r2SCAN with HSE06 band edges run on Mg1 Se8 Zn7 in F-43m, no. 216, tin replacing selenium, ordered-alloy host, Wyckoff position 16e, coordinated by 4 Zn atoms (mean bond length 2.47 Å) (remark: an unsure finite-size correction; may be too deep; the host's gap may be too narrow) finished: charge-state transition level (+4/+2) referenced to the VBM = 0.35 eV, charge-state transition level (+4/+2) under the CBM = 2.15 eV
HSE run on Re adatom defect in free-standing monolayer MoS2 (2H phase) (remark: the same atoms are lower as another defect; such sites, shapes and spins missed their lab check) finished: shortest Re–Mo bond length, charge state -1 = 2.19 Å, Re Bader charge, charge state -1 = 0.58 e
ωB97M-V//r2SCAN+rVV10 with a CCSD(T) cluster correction run on otherwise H-covered diamond(001)-2×1, reaction H(g) + F* → HF(g) (abstraction by a radical) at a surface C atom, a neighbouring C bears H, 1.01 nm² cell (remark: not checked against measurements) finished: adsorption energy before reaction (negative if bound) = 0.01 eV, energy of the separated products relative to the separated reactants = -0.69 eV, reaction energy ΔE, separated reactants → adsorbed products (before desorption) = -1.05 eV, energy required to desorb the gaseous product = 0.36 eV
HSE run on polar orthorhombic hafnium oxide in Pca21, no. 29, indium replacing hafnium, defect charge 0, electron spin 1/2, point symmetry ~C1 (remark: a lower, rearranged state exists; the electron may be partly the host's own) finished: net unpaired spin on all hafnium atoms combined = -0.04 electrons, net unpaired spin on all indium atoms combined = 0.00 electrons, net unpaired spin on all oxygen atoms combined = 1.04 electrons